{"compound": "Ca2CrNbO6", "space_group": "P2_1/c, no. 14", "method": "r²SCAN+U", "modulus of rigidity [GPa]": 104, "Young's modulus E [GPa]": 262}
{"compound": "Ca2ZrTiGe2O10", "space_group": "P-1", "method": "r²SCAN", "modulus of rigidity [GPa]": 63, "Young's modulus E [GPa]": 161}
{"compound": "MgHgZn2Te4", "space_group": "I-42m", "method": "r²SCAN+rVV10", "modulus of rigidity [GPa]": 18, "Young's modulus E [GPa]": 47}
{"compound": "Mg30NbVO32", "space_group": "P4/mmm, no. 123", "method": "r²SCAN+U", "modulus of rigidity [GPa]": 128, "Young's modulus E [GPa]": 305}
{"compound": "SrGe4O9", "space_group": "P321", "method": "r²SCAN", "modulus of rigidity [GPa]": 44, "Young's modulus E [GPa]": 114}
{"compound": "ZnGaSnSb3", "space_group": "I-42d, no. 122", "method": "r²SCAN+rVV10", "modulus of rigidity [GPa]": 29, "Young's modulus E [GPa]": 74}
{"compound": "βII-Li2ZnSiO4", "method": "r²SCAN+U", "modulus of rigidity [GPa]": 53, "Young's modulus E [GPa]": 135}
{"compound": "BaMg11Au", "space_group": "C2/m, no. 12", "method": "r²SCAN", "modulus of rigidity [GPa]": 21, "Young's modulus E [GPa]": 53}
{"compound": "Ba4Si23", "space_group": "Pm-3n, no. 223", "method": "r²SCAN", "modulus of rigidity [GPa]": 44, "Young's modulus E [GPa]": 111}
{"compound": "sulvanite-type Cu3TaTe4", "method": "r²SCAN+rVV10", "modulus of rigidity [GPa]": 25, "Young's modulus E [GPa]": 61}
{"compound": "Ti3ZnO", "space_group": "Pm-3m, no. 221", "method": "GGA-PBEsol", "modulus of rigidity [GPa]": 25, "Young's modulus E [GPa]": 72}
{"compound": "CrPSe2S2", "space_group": "C2/m, no. 12", "method": "r²SCAN+rVV10", "modulus of rigidity [GPa]": 16, "Young's modulus E [GPa]": 41}
{"compound": "LuZrSb", "space_group": "I4/mmm, no. 139", "method": "r²SCAN", "modulus of rigidity [GPa]": 43, "Young's modulus E [GPa]": 110}
{"compound": "HgP2", "space_group": "P6_3/mmc, no. 194", "method": "r²SCAN+rVV10", "modulus of rigidity [GPa]": 19, "Young's modulus E [GPa]": 47}
{"compound": "MgZn2P2", "space_group": "P-3m1, no. 164", "method": "r²SCAN", "modulus of rigidity [GPa]": 44, "Young's modulus E [GPa]": 111}
{"compound": "HgCdTeSe", "space_group": "R3m, no. 160", "method": "r²SCAN+rVV10", "modulus of rigidity [GPa]": 13, "Young's modulus E [GPa]": 36}
{"compound": "Dy3GaTe2", "space_group": "C2/m", "method": "r²SCAN", "modulus of rigidity [GPa]": 36, "Young's modulus E [GPa]": 90}
{"compound": "trirutile V2WO6", "method": "r²SCAN", "modulus of rigidity [GPa]": 103, "Young's modulus E [GPa]": 267}
{"compound": "Ba3MoO6", "space_group": "P2_1/c, no. 14", "method": "r²SCAN+U", "modulus of rigidity [GPa]": 30, "Young's modulus E [GPa]": 83}
{"compound": "Ti3PbN", "space_group": "Cmcm", "method": "r²SCAN", "modulus of rigidity [GPa]": 54, "Young's modulus E [GPa]": 142}
{"compound": "Ba3Ca3Sb2N2", "space_group": "P6_3/mmc, no. 194", "method": "r²SCAN+rVV10", "modulus of rigidity [GPa]": 38, "Young's modulus E [GPa]": 91}
{"compound": "CaLa4N4", "space_group": "I4/m, no. 87", "method": "r²SCAN", "modulus of rigidity [GPa]": 49, "Young's modulus E [GPa]": 123}
{"compound": "Hf3CSb", "space_group": "Cmcm", "method": "r²SCAN", "modulus of rigidity [GPa]": 84, "Young's modulus E [GPa]": 213}
{"compound": "Ag5Te3", "space_group": "I4/mcm, no. 140", "method": "r²SCAN+rVV10", "modulus of rigidity [GPa]": 16, "Young's modulus E [GPa]": 42}